Computed values

Formula  System  Method  Remark  Bond length F-Ge (at the defect, 64-site cell, one k-point) [Å]
diamond-cubic germanium  fluorine interstitial adjacent to a lattice vacancy (Fᵢ–Va_Ge), at the measured lattice, charge -1, C1 but nearly Cs symmetry  RPBE  the ground state's spin is unsure; another spin is lower in r2SCAN  1.840